When Ge substituting for Al in chalcopyrite CuAlS2 (I-42d) (1 in 8) is calculated with HSE06 hybrid DFT (remark: doubtful: it includes the strain energy of another functional's geometry), the substitution energy E_sub is 3.50 eV.
When a neutral Sc vacancy (site 2 of 2) in YSc4AlN6 (P2/m) (24-atom cell) is calculated with r2SCAN meta-GGA, the average outward displacement of the defect's nearest neighbors is 0.201 Å and the largest displacement of a host atom is 0.387 Å.